Calculated properties

Task: estimate the r2SCAN result for Hf₂Mn₃TiV₆ (space group Immm, No. 71).
Answer: mass per unit volume 8.626 g/cm³, mean nearest-neighbour distance 2.517 Å, lattice parameter a 4.266 Å, unit-cell parameter b 8.787 Å, cell length c 8.989 Å and average nearest-neighbor distance around Ti (CN = 14) 2.783 Å